Calculated properties

Crystal	Space group	Case	Method	Remark	Result
Mg2SnO2Se2	Cm	-	PBE0@PBE	-	calculated band gap 1.83 eV
ordered LiBr<sub>0.5</sub>I<sub>0.5</sub>	P3m1	neutral Li vacancy (V<sub>Li</sub>) (next to 3 Br and 1 I), relative to the pure elements, supercell of 36 atoms	PBE+D3(BJ)	doubtful: it includes the strain energy of another functional's geometry	formation energy 3.83 eV